DFT results

We ran r2SCAN on In<sub>4</sub>IrCo [I422] (remark: doubtful) and found that its energy of mixing ΔE<sub>mix</sub> (reference states: IrIn<sub>2</sub> and CoIn<sub>2</sub>, both in space group I4/mcm) is 20.43 meV atom⁻¹.